Simulation summary

* OH- and H-passivated Ge(100)-2×1 (one of each per dimer, OH lining one side of the row and H the other), C atom (in CHO; bonded to H and O, and to O of the surface) of reacted CO (turned into CHO2 (with OH from the slab, on Ge)), adsorbed at a surface density of 0.78 × 10¹⁴ per cm²: r²SCAN+rVV10 (remark: other products may be lower) bond length C-H 1.10 Å, bond length C-O 1.31 Å, bond length C-O (to the surface) 1.22 Å, height above the adsorbate-free surface's top heavy atom 0.9 Å
* O-terminated TiN(111) (1 ML of O on the sites of the next N layer, with H on one third of the O atoms), C atom (in a molecule with no bond to the surface; bonded to 3 H and O) of intact adsorbed MeOH, adsorbed at a surface density of 1.08 × 10¹⁴ per cm²: r²SCAN+rVV10 (remark: an idealized termination) bond length C-H 1.09 Å, bond length C-O 1.43 Å, height above the adsorbate-free surface's top heavy atom 2.9 Å
* bare (-111) surface of monoclinic HfO<sub>2</sub>, C atom (bonded to 3 H and Si; one of 3 alike) of intact adsorbed SiHMe3, adsorbed at a surface density of 0.76 × 10¹⁴ per cm²: r²SCAN+rVV10 bond length C-H 1.09 Å, bond length C-Si 1.86 Å, height above the adsorbate-free surface's top heavy atom 2.9 Å
* hydroxylated α-cristobalite SiO<sub>2</sub>(101) (single silanols, 4.9 OH/nm²), C atom (in a molecule with no bond to the surface; bonded to 3 H and O; one of 2 alike) of intact adsorbed SiMe2(OMe)2, adsorbed at a surface density of 0.61 × 10¹⁴ per cm²: r²SCAN+rVV10 bond length C-H 1.09 Å, bond length C-O 1.43 Å, height above the adsorbate-free surface's top heavy atom 1.1 Å
* bare α-Al2O3(1-102), C atom (bonded to H, N and C; one of 2 alike) of intact adsorbed pyridine, coverage 0.82 per nm²: r²SCAN+rVV10 bond length C-H 1.09 Å, bond length C-N 1.34 Å, bond length C-C 1.38 Å, height above the adsorbate-free surface's top heavy atom 2.1 Å
* clean NiSi(010) surface (indexed in Pnma with b as the shortest axis), C atom (in C6H7; bonded to H and 2 C, and to Si of the surface) of reacted Pt(MeCp)Me3 (split into C2H6Pt (on Ni and Si), C6H7 (on Ni and Si) and CH3 (on Si)), adsorbed at a surface density of 0.89 × 10¹⁴ per cm²: r²SCAN+rVV10 (remark: the thin slab distorts; the surface is metastable, as it has a lower form; other products may be lower) bond length C-H 1.09 Å, shortest bond length C-C 1.49 Å, longest bond length C-C 1.50 Å, bond length C-Si (to the surface) 1.92 Å, height above the adsorbate-free surface's top heavy atom 1.9 Å
* cubic (zinc-blende) ZnS(110) with a 1:1 H<sub>2</sub>S:top-layer Zn ratio, one third of the H<sub>2</sub>S split to SH + H, C atom (in C5H16NSi, which has no bond to the surface; bonded to 3 H and Si; one of 3 alike) of reacted SiMe3(NMe2) (turned into C5H16NSi (with H from the slab, with no bond to the surface)), adsorbed at a surface density of 0.82 × 10¹⁴ per cm²: r²SCAN+rVV10 (remark: the surface is metastable, as it has a lower form; other products may be lower) bond length C-H 1.09 Å, bond length C-Si 1.85 Å, height above the adsorbate-free surface's top heavy atom 3.7 Å
* amorphous InGaZnO<sub>4</sub> bearing 6.9 OH groups per square nanometer, C atom (bonded to 3 H and C) of intact adsorbed Pt(MeCp)Me3, adsorbed at a surface density of 0.86 × 10¹⁴ per cm²: r²SCAN+rVV10 (remark: one small patch, and a learned potential made the glass; the surface is metastable, as it has a lower form; partly dissociated, with a bond stretched by over 18%; a bond of the surface opens) bond length C-H 1.09 Å, bond length C-C 1.49 Å, height above the adsorbate-free surface's top heavy atom 2.7 Å
* clean rutile TiO<sub>2</sub>(110) surface, C atom (in C2H5; bonded to 2 H and C, and to Ti of the surface) of the adsorbed product of the step ZnEt2 → ZnEt* + Et*, adsorbed at a surface density of 0.87 × 10¹⁴ per cm²: r²SCAN+rVV10 (remark: the product may have lower forms) bond length C-H 1.10 Å, bond length C-C 1.52 Å, bond length C-Ti (to the surface) 2.07 Å, height above the adsorbate-free surface's top heavy atom 1.2 Å
* clean (111) surface of rhodium, C atom (in C5H4; bonded to H and 2 C, and to Rh of the surface; one of 4 alike) of the adsorbed product of the step C5H5* → C5H4* + H* (earlier: Cp is adsorbed alone), adsorbed at a surface density of 1.01 × 10¹⁴ per cm²: r²SCAN+rVV10 (remark: the product may have lower forms) bond length C-H 1.08 Å, bond length C-C 1.47 Å, bond length C-Rh (to the surface) 2.07 Å, height above the adsorbate-free surface's top heavy atom 2.0 Å
* hydroxylated monoclinic ZrO<sub>2</sub>(001) surface (7.5 bridging OH/nm²), C atom (in C6H16HfN2; bonded to 3 H and C; C-C 1.53 Å) of the adsorbed product of the step O-H* + O-Hf(NEtMe)3* → (O)2Hf(NEtMe)2* + HNEtMe (earlier: Hf(NEtMe)4 binds at O-H and loses NEtMe as HNEtMe), adsorbed at a surface density of 0.93 × 10¹⁴ per cm²: r²SCAN+rVV10 (remark: the product may have lower forms) bond length C-H 1.09 Å, height above the adsorbate-free surface's top heavy atom 2.7 Å
* bare β-Si3N4(10-10), C atom (in C6H6N; bonded to H and 2 C, and to Si of the surface) of reacted aniline (split into C6H6N (on Si) and H (on N)), coverage 0.76 per nm²: r²SCAN+rVV10 (remark: other products may be lower) bond length C-H 1.09 Å, shortest bond length C-C 1.43 Å, longest bond length C-C 1.44 Å, bond length C-Si (to the surface) 2.15 Å, height above the adsorbate-free surface's top heavy atom 2.4 Å